Q: What does GGA-PBEsol give for Ta4CO [C2/m]?
A: The θD^el is 343.9 K.

Q: What does GGA-PBEsol give for In3V2Nb [C2/m]?
A: The θD^el is 319.2 K.